Calculated properties

Task: estimate the LAK on r2SCAN geometries result for a Zn atom (bonded to 4 O and 1 H; to 4 O without the defect; 1.82 Å from the defect) at interstitial H (charge -1; as H on metal; nearest metals Zn at 1.7 Å, Zn at 1.8 Å, Ga at 3.0 Å, Ga at 3.0 Å and Zn at 3.2 Å) in amorphous InGaZnO₄ (remark: such values missed their lab check; a learned potential made the glass; usually not the lowest form at this charge).
Answer: C_Q (e²qQ/h) of ⁶⁷Zn 13.4 MHz

Task: estimate the r2SCAN meta-GGA result for a Zn atom (bonded to 5 O; 2.51 Å from the defect) at interstitial H (charge +1; as a hydroxyl; nearest metals Zn at 2.3 Å, Zn at 2.4 Å, Zn at 2.5 Å, Zn at 2.6 Å and Zn at 2.7 Å) in amorphous In-Zn-O with In:Zn = 1:3 (remark: such values missed their lab check; a learned potential made the glass).
Answer: C_Q (e²qQ/h) of ⁶⁷Zn 16.0 MHz and quadrupole asymmetry parameter η 0.23

Q: What does LAK on r2SCAN geometries give for a Zn atom (bonded to 4 O; 2.42 Å from the defect) at interstitial H (charge -1; as a hydroxyl; nearest metals Zn at 2.4 Å, Zn at 2.4 Å, Zn at 2.4 Å, Ga at 2.9 Å and Zn at 2.9 Å) in amorphous Ga-Zn oxide (Ga:Zn = 1:5) (remark: such values missed their lab check; a learned potential made the glass; metals trap two of the electrons, and in HSE06 such forms are almost never as stable as charge +1; the sign means little, as η is near 1)?
A: The C_Q (e²qQ/h) of ⁶⁷Zn is -17.2 MHz.